Within PET-OMat-S (machine-learned potential), Ti3NiPd2Ge3 (space group Amm2) is found to have a shear sound speed (polycrystalline) of 2.729 km s⁻¹ and a Debye temperature from elastic constants of 367.5 K.
Ta2Nb (space group I4/mmm) was studied in BEEF-vdW, where its DOS near EF (about ±0.2 eV) equals 1.438 states/eV per atom, its average Fermi velocity equals 4.790 10⁵ m/s, its GH equals 56.81 GPa, its Young's modulus E in the Hill approximation equals 154.8 GPa, its single-crystal elastic constant C11 equals 261.4 GPa and its single-crystal elastic constant C12 equals 146.7 GPa.
TiAg2Al (space group Fm-3m) was studied in HSE06 hybrid DFT, where its single-crystal elastic constant C44 equals 78.20 GPa and its νH equals 0.380.
Within EV93, GaWO4F (space group P4/nmm) is found to have an electron effective mass m* of 1.44 m_0.
Sc4InSnC2 (space group P-6m2) was studied in HSE12s, where its DOS near EF (about ±0.2 eV) equals 0.202 states/eV per atom.
MoCo (space group P4/mmm) (on the lattice of MoIr) was studied in r2SCAN meta-GGA, where its mean nearest-neighbour (NN) spacing equals 2.749 Å and its ⟨d⟩ from the Co site to its 12 NNs equals 2.752 Å.
Within r2SCAN meta-GGA, NaLiTeO4 (space group I-4) (+0.8% uniaxial strain along [110]) is found to have a ΔE vs. the undeformed cell of 0.068 meV atom⁻¹ and an applied uniaxial stress (σ > 0 for tension) of 0.171 GPa.
Within r²SCAN+D3(BJ), K2ThIBr5 (space group Cm) is found to have an average nearest-neighbor distance around I (CN = 3) of 3.352 Å and an average nearest-neighbor distance around Br (CN = 3) of 3.136 Å.